Calculated properties

ilmenite-type MnNiO3, O_{i}^{×}, supercell size: 40 atoms; PBE; net spin magnetisation per cell: 8 μB; largest local magnetic moment (spin contribution): 2.246 μB
CrOCl (space group Pmmn, No. 59), O_{i}^{×}, supercell size: 24 atoms; optB88-vdW; net spin magnetisation per cell: 24 μB; largest local magnetic moment (spin contribution): 2.807 μB
ZrV2O6H2, v_{V}^{×} in a sheet, supercell size: 33 atoms; PBE; net spin magnetisation per cell: 1 μB; largest local magnetic moment (spin contribution): 0.483 μB
InAl2N3 (space group P3m1, No. 156), V_{N}^{×} (site 3 of 6), supercell size: 48 atoms; AM05 (remark: doubtful); net spin magnetisation per cell: 0.102 μB; largest local magnetic moment (spin contribution): 0.006 μB
CuPt-ordered Ga0.5Al0.5As (space group R3m, No. 160), V_{As}^{×} (next to 3 Al and 1 Ga), supercell size: 64 atoms; PBEsol (remark: doubtful); net spin magnetisation per cell: 0.492 μB; largest local magnetic moment (spin contribution): 0.048 μB
ScGa2AlN4 (space group P3m1), neutral Al vacancy, 32-atom cell; revPBE (remark: doubtful: the moment doesn't fit the electron count, so bands are partly filled on this k-mesh); net spin magnetisation per cell: 2.8 μB; largest local magnetic moment (spin contribution): 0.509 μB
ordered AlSe0.875S0.125 (space group P3m1, No. 156), As_{Se} (site 4 of 7), 1/28 substitution; PBE+D3; net spin magnetisation per cell: 0.999 μB; largest local magnetic moment (spin contribution): 0.282 μB
GeBi2Te4, Sb_{Te} (3-fold site) in a sheet, 1/16 substitution; PBE; net spin magnetisation per cell: 0.981 μB; largest local magnetic moment (spin contribution): 0.078 μB
ordered Mg0.75Zn0.25O (space group Pm-3m, No. 221), N_{O} (next to 6 Mg), 1/16 substitution; PBEsol (remark: doubtful: the moment doesn't fit the electron count, so bands are partly filled on this k-mesh); net spin magnetisation per cell: 0.814 μB; largest local magnetic moment (spin contribution): 0.344 μB
B-Ta2O5 (space group C2/c), N substituting for O (site 1 of 3), 10% N; r2SCAN; net spin magnetisation per cell: 1 μB
MnSbS3 (space group R-3, No. 148), S_{Sb}^{×}, supercell size: 30 atoms; r2SCAN+rVV10 (remark: doubtful); net spin magnetisation per cell: 0.250 μB; largest local magnetic moment (spin contribution): 3.217 μB
Tl2O, V_{O}^{×} in a sheet, supercell size: 36 atoms; LDA; net spin magnetisation per cell: 0.029 μB; largest local magnetic moment (spin contribution): 0.003 μB